DFT results

Compound	System	Functional	Remark	net Mo growth per cycle at 100 °C [atoms/nm²]	net Mo growth per cycle at 200 °C [atoms/nm²]
thermal ALD of Mo on Mo(111) from MoOCl4, then H2	doses: 10 Pa for 2 s then 100 Pa for 10 s, with 5 s purges	a mean-field microkinetic model on r2SCAN+rVV10//rev-vdW-DF2 (worse than guessing on published processes)	this model missed its lab check; no growth of Mo; that may be false, as this functional puts deposition too far uphill	0.00	0.032